Calculated properties

r²SCAN run on P for Si in plane 2 (site 2, with 1 Co and 4 Si as neighbours) at a contact of amorphous Co0.50Si0.50 on Si, sample 1 finished: dopant-induced volume change = -0.851 Å^3, energy remaining after the dopant is removed = -7e-05 eV, abs(ΔV) remaining after removal of the dopant = 0.028 Å^3